compound	case	theory	remark	core-level Pd 3d5/2 binding-energy shift (relative to Pd bonded to 8 C in gaseous PdCp(allyl)) [eV]
gaseous bis(acetylacetonato)palladium (Pd(acac)2)	Pd atom (bonded to 4 O), isolated molecule	HSE06 ΔSCF on r2SCAN+rVV10 geometries	its lab check passed, but lacked some of these elements; less sure for a transition metal in a compound	0.50